Simulation summary

## a-GaZnO (Ga:Zn = 2:1), O atom (bonded to 3 Ga at 1.90 to 2.00 Å), quenched sample no. 1, free of defects
LAK on r2SCAN geometries results
remark: such values missed their lab check; a learned potential made the glass
quadrupole coupling C_Q of ¹⁷O: 6.41 MHz